Simulation summary

At the r2SCAN+rVV10 with HSE06 band edges level, a copper vacancy defect (Vac<sub>Cu</sub>) in HgCu<sub>2</sub>SiTe<sub>3</sub>Se (space group Cm, monoclinic) shows an acceptor level (0/−) above E<sub>v</sub> of 0.02 eV and an acceptor level (0/−) below E<sub>c</sub> of 0.68 eV.